Simulation summary

r2SCAN+U+rVV10 predicts that a (110)-oriented dittmarite-type NH$_{4}$CoPO$_{4}$·H$_{2}$O surface (terminated by H over a half layer of H, O and O) has a direction-averaged surface stress (tensile positive) of 0.1 N/m.